Calculated properties

DFT-r2SCAN gives Co replacing Pt (site 2 of 4) in TiPt4Ni3Si8 [Pm, No. 6] (1 in 8) a substitution energy E_sub of 0.80 eV.